Computed values

At the DFT (r2SCAN) level, TaCo3B2 [P6/mmm, no. 191] shows a ρλ along the worst axis of 22.7 ×10⁻¹⁶ Ω m².
At the DFT (r2SCAN) level, AgAuTe2 [P4/mmm] shows a ρλ along the worst axis of 9.35 ×10⁻¹⁶ Ω m².
At the DFT (r2SCAN) level, Ca2Pt4Al3Si [P-4m2, no. 115] shows a ρλ along the worst axis of 32.2 ×10⁻¹⁶ Ω m².
According to r2SCAN+rVV10, Sr2Bi3 [Immm, no. 71] has a ρλ along the worst axis of 145 ×10⁻¹⁶ Ω m².
According to DFT (r2SCAN), Ti5Sn4 [P6_3/mcm, no. 193] has a ρλ along the worst axis of 30.3 ×10⁻¹⁶ Ω m² and a current spin polarization of 4 %.
According to DFT (r2SCAN), BaSr2Al2Sn2 [Immm, no. 71] has a ρλ along the worst axis of 346 ×10⁻¹⁶ Ω m².
According to DFT (r2SCAN), Mn5Fe5Si6 [Amm2, no. 38] has a ρλ along the worst axis of 29.8 ×10⁻¹⁶ Ω m² and a current spin polarization of 53 %.
At the DFT (r2SCAN) level, La3CuAg3 [Imm2, no. 44] shows a ρλ along the worst axis of 24.5 ×10⁻¹⁶ Ω m² and a current spin polarization of -20 %.
According to DFT (r2SCAN), Ce2GeNbN5 [Cmc21] has a ρλ along the worst axis of 146 ×10⁻¹⁶ Ω m².
At the DFT (r2SCAN) level, Mg4Pd3Ga [P4/mmm] shows a ρλ along the worst axis of 13.7 ×10⁻¹⁶ Ω m².
According to DFT (r2SCAN), CuNbSe2 [P6_3mc, no. 186] has a ρλ along the worst axis of 685 ×10⁻¹⁶ Ω m².
At the r2SCAN+rVV10 level, La8SiSe4S3 [R-3m] shows a ρλ along the worst axis of 33.6 ×10⁻¹⁶ Ω m².
At the DFT (r2SCAN) level, Sc4MgO [C2/c, no. 15] shows a ρλ along the worst axis of 41.3 ×10⁻¹⁶ Ω m² and a current spin polarization of -13 %.
According to DFT (r2SCAN), La2Zn5Si3 [P-4m2, no. 115] has a ρλ along the worst axis of 39.9 ×10⁻¹⁶ Ω m².
At the DFT (r2SCAN) level, Sc6SiS4 [Cmcm, no. 63] shows a ρλ along the worst axis of 35.9 ×10⁻¹⁶ Ω m².
At the DFT (r2SCAN) level, Cu3Al [P4/mmm] shows a ρλ along the worst axis of 7.30 ×10⁻¹⁶ Ω m².